First-principles data

crystal & space group & system & theory & result \\
\hline
LaVO4 & I41/a & (001) surface, 14.8 Å film & HSE06 & ionization potential 7.8 eV \\
(001)-oriented Ba₂Pb surface & Pnma, orthorhombic & 5.3 Å thin film & PBEsol & work function 1.9 eV \\
(001)-oriented scheelite RbReO₄ surface & - & 6.5 Å thin film & r2SCAN & surface energy 0.2 J/m2 \\
(112̄0)-oriented NaCrSe₂ surface & R3m, rhombohedral & 9.3 Å thin film & r²SCAN+rVV10 & largest spin moment on one atom 3.128 μB \\